Simulation summary

tetragonal BaPt2P2 [I4/mmm, no. 139], neutral Ba-site vacancy (V_Ba), 25-atom supercell
functional: GGA-PBEsol
density of states within about 0.4 eV of the Fermi level: 0.409 states/eV per atom

orthorhombic ScSn2Ge [Cmcm, no. 63]
functional: LDA
density of states within about 0.4 eV of the Fermi level: 0.429 states/eV per atom

monoclinic Co3Ni8 [C2/m, no. 12], Zn dopant on a Co site (Zn_Co) (next to 4 Co and 8 Ni), 11.1% Zn-doped
functional: r²SCAN
density of states within about 0.4 eV of the Fermi level: 0.973 states/eV per atom
spin polarisation near the Fermi level: -71.32 %
net spin moment of the cell: 31.7 μB
largest spin moment on one atom: 1.988 μB

Ca2MgAu3Al4 [P-4m2], neutral H interstitial, 30-atom cell
functional: HISS
density of states within about 0.4 eV of the Fermi level: 0.378 states/eV per atom